## KNiBrCl2 (space group P4/mmm)
r2SCAN linear response, mean field results
molecular-field Néel point from a linear-response calculation: 678 K